[RPBE//rev-vdW-DF2] bond scission of adsorbed CH3F that gives CH3* and F* on iridium (111) (remark: only an estimate, as no saddle converged; the reactant is unbound in this method, so this means little): activation barrier from the adsorbed reactant = 1.31 eV
[optB88-vdW//rev-vdW-DF2] decomposition SiHN(CH3)2* → SiN(CH3)2* + H* over Si-terminated IrSi(011), indexed with b < a < c (remark: the same calculation in rev-vdW-DF2 missed its lab check; the saddle has no imaginary mode on a rigid slab): activation barrier from the adsorbed reactant = 1.07 eV
[RPBE//rev-vdW-DF2] reaction Ti(N(CH3)2)2Cl2* → Ti(N(CH3)2)2Cl* + Cl* on Al-terminated γ-TiAl(110): activation barrier from the adsorbed reactant = 0.47 eV, energy of the transition state relative to the gas-phase reactant = 0.04 eV
[RPBE//rev-vdW-DF2] loss of one H atom from adsorbed CH3C(CH2)NCCH3 to the surface, forming CH3C(CH)NCCH3* and H*, on Si-terminated CoSi2(111): activation barrier from the adsorbed reactant = 0.77 eV
[RPBE//rev-vdW-DF2] scission of surface-bound CH3NH into surface-bound CH3 and NH on W(110): activation barrier from the adsorbed reactant = 1.36 eV
[r2SCAN+rVV10//rev-vdW-DF2] scission of surface-bound CHOH into surface-bound CH and OH on Mo(321) (remark: the same calculation in rev-vdW-DF2 missed its lab check): activation barrier from the adsorbed reactant = 0.16 eV
[RPBE//rev-vdW-DF2] fragmentation of surface-bound SiI3N(C(CH3)(NCH3))(CH3) into SiI3 and N,N'-dimethylacetamidinate (Me-amd) adsorbates on MnP-type RhSi(011) with silicon termination (lattice constants b < a < c), Me-amd: N,N'-dimethylacetamidinate (remark: a lower, chelated state may have been missed; only an estimate, as no saddle converged; a reactant or product has no intact minimum; further bonds break past the saddle; the reactant is unbound in this method, so this means little): activation barrier from the adsorbed reactant = 0.68 eV
[r2SCAN+rVV10//rev-vdW-DF2] reaction Ti(N(CH3)2)2(NH3)* → Ti(N(CH3)2)(NH3)* + N(CH3)2* on N/Ti-terminated TiN(100) (remark: the same calculation in rev-vdW-DF2 missed its lab check; a lower path, on which other bonds change too, may exist): activation barrier from the adsorbed reactant = 1.78 eV
[optB88-vdW//rev-vdW-DF2] the reaction HCl* → Cl* + H* on Si-terminated TaSi2(10-12) (remark: the same calculation in rev-vdW-DF2 missed its lab check): activation barrier from the adsorbed reactant = 0.12 eV, energy of the transition state relative to the gas-phase reactant = -0.16 eV
[optB88-vdW//rev-vdW-DF2] surface reaction MoO(OH)_ads → MoO_ads + OH_ads on Mo3Si(110), Si termination (remark: the same calculation in rev-vdW-DF2 missed its lab check): activation barrier from the adsorbed reactant = 0.83 eV
[RPBE//rev-vdW-DF2] bond-breaking step that turns adsorbed CH3C(CH)CH2 into adsorbed CH3C(CH)CH plus hydrogen adatom on Al/Ni-terminated NiAl(110): activation barrier from the adsorbed reactant = 0.67 eV
[optB88-vdW//rev-vdW-DF2] the reaction Co(Me-amd)* → Co(CH3NC(CH3)NCH2)* + H* on Al/Co-terminated CoAl(110), Me-amd: N,N'-dimethylacetamidinate (remark: the same calculation in rev-vdW-DF2 missed its lab check): activation barrier from the adsorbed reactant = 0.39 eV
[optB88-vdW//rev-vdW-DF2] SiICH3(a) → SiCH3(a) + I(a) on the Si-terminated (111) face of TiSi2, Strukturbericht C54 (remark: the same calculation in rev-vdW-DF2 missed its lab check): activation barrier from the adsorbed reactant = 0.31 eV
[rev-vdW-DF2] the reaction Al(acac)I2* → AlI2* + acac* on Al/Ir-terminated IrAl(110), acac: acetylacetonate (remark: this method missed its lab check; the barrier may be far too high, as the path may not begin at the reactant's lowest pose; DFT didn't follow the whole path): activation barrier from the adsorbed reactant = 1.01 eV, energy of the transition state relative to the gas-phase reactant = -1.46 eV
[RPBE//rev-vdW-DF2] reaction AlH(dmap)* → Al(dmap)* + H* on Cu(111), dmap: 1-dimethylamino-2-propoxide: activation barrier from the adsorbed reactant = 0.08 eV
[RPBE//rev-vdW-DF2] scission of surface-bound CH2OH into surface-bound CH2 and OH on Ru(10-11): activation barrier from the adsorbed reactant = 0.59 eV
[optB88-vdW//rev-vdW-DF2] surface reaction Ta(NH2)(HF)F2* → Ta(NH2)F2* + HF* on the N termination of ε-phase TaN(10-11) (remark: the same calculation in rev-vdW-DF2 missed its lab check; a reactant or product has no intact minimum): activation barrier from the adsorbed reactant = 0.10 eV
[RPBE//rev-vdW-DF2] reaction (EtCp)* → cyclo[C(CHCH3)CHCHCHCH]* + H* on Ni/Si-terminated NiSi(111) (remark: the barrier may be too low, as DFT didn't follow the whole path): activation barrier from the adsorbed reactant = 1.44 eV
[rev-vdW-DF2] splitting of cyclo[CH(SiH3)CHCHCHCH]* into cyclopentadienyl* and SiH3* on CsCl-type RuSi(110) with mixed Ru/Si termination (remark: this method missed its lab check; it probably has a faster way to split): activation barrier from the adsorbed reactant = 1.01 eV, energy of the transition state relative to the gas-phase reactant = -1.46 eV
[optB88-vdW//rev-vdW-DF2] the reaction Al(N(CH3)2)(C2H5)* → Al(N(CH3)2)* + C2H5* on Al-terminated Al3Ta(110) (remark: the same calculation in rev-vdW-DF2 missed its lab check; the saddle has no imaginary mode on a rigid slab): activation barrier from the adsorbed reactant = 1.04 eV
[rev-vdW-DF2] dissociation of adsorbed CH3CH(O)CH2NCH into adsorbed CH3CH(O)CH2NC and an adsorbed H atom on Ni-terminated δ-Ni2Si(100) (axes b < a < c) (remark: this method missed its lab check): activation barrier from the adsorbed reactant = 0.95 eV
[RPBE//rev-vdW-DF2] SiF dissociation step on Co/Si-terminated CoSi(100) (SiF(a) → F(a) + Si(a)): activation barrier from the adsorbed reactant = 0.76 eV
[rev-vdW-DF2] the reaction SiBrCl3* → SiBrCl2* + Cl* on Si-terminated tetragonal WSi2(112) (remark: this method missed its lab check; a lower path, on which other bonds change too, may exist): activation barrier from the adsorbed reactant = 0.73 eV, energy of the transition state relative to the gas-phase reactant = 0.28 eV
[rev-vdW-DF2] loss of one CH3N(CH3)CH2CHN(CH3)CH3 ligand from Ni(CH3N(CH3)CH2CHN(CH3)CH3)Cl2* to form NiCl2* and CH3N(CH3)CH2CHN(CH3)CH3* on silicon-terminated NiSi2(111) (remark: this method missed its lab check; the path may rise further; only an estimate, as no saddle converged): activation barrier from the adsorbed reactant = 0.01 eV
[optB88-vdW//rev-vdW-DF2] dissociation of adsorbed AlH3I into AlH3* and I* on Al-terminated θ-CuAl2(001) (remark: the same calculation in rev-vdW-DF2 missed its lab check): activation barrier from the adsorbed reactant = 0.19 eV
[r2SCAN+rVV10//rev-vdW-DF2] the reaction (Cp)* → cyclo[CCHCHCHCH]* + H* on Rh(111) (remark: the same calculation in rev-vdW-DF2 missed its lab check; the slab's lower magnetic state isn't used): activation barrier from the adsorbed reactant = 1.16 eV
[r2SCAN+rVV10//rev-vdW-DF2] scission of surface-bound CH2C(CH)O into surface-bound CH2CO and CH on Ni(111) (remark: the same calculation in rev-vdW-DF2 missed its lab check): activation barrier from the adsorbed reactant = 0.60 eV
[rev-vdW-DF2] Si3H8(ads) → SiH3SiH2SiH2(ads) + H(ads) on Si-terminated tetragonal MoSi2(112) (remark: this method missed its lab check): activation barrier from the adsorbed reactant = 0.30 eV, energy of the transition state relative to the gas-phase reactant = -0.24 eV
[r2SCAN+rVV10//rev-vdW-DF2] surface reaction MoNCl2(ads) → MoNCl(ads) + Cl(ads) on the Mo/N-terminated (001) plane of β-Mo2N (remark: the same calculation in rev-vdW-DF2 missed its lab check): activation barrier from the adsorbed reactant = 0.42 eV
[r2SCAN+rVV10//rev-vdW-DF2] N,N'-dimethylacetamidinate (Me-amd) dissociation Al(Me-amd)(CH3)* → Al(CH3)* + Me-amd* on Al/Sc-terminated Al3Sc(111), Me-amd: N,N'-dimethylacetamidinate (remark: the same calculation in rev-vdW-DF2 missed its lab check; DFT didn't follow the whole path): activation barrier from the adsorbed reactant = 0.42 eV
[r2SCAN+rVV10//rev-vdW-DF2] bond-breaking step that turns adsorbed C2H6 into adsorbed C2H5 plus hydrogen adatom on Si/Ti-terminated Ti5Si3(0001) (remark: the same calculation in rev-vdW-DF2 missed its lab check; run without spin, with rev-vdW-DF2's change with spin added; the program warned about an electronic state): activation barrier from the adsorbed reactant = 0.34 eV, energy of the transition state relative to the gas-phase reactant = -0.08 eV
[rev-vdW-DF2] splitting of surface-bound SiH2CH3 into surface-bound CH3 and SiH2 on the Si-terminated (210) face of TiSi (b shortest, a longest) (remark: this method missed its lab check): activation barrier from the adsorbed reactant = 1.29 eV